1. W8AlC3 (P422): DFT (r2SCAN) volume 12.7 Å³ per atom